formula, symmetry, case, method, formation energy [eV/atom]
ordered Ba0.5Ca0.5Al2PbSi, No. 156, 1/1 SL, MACE-MPA-0 (machine-learned potential), -0.2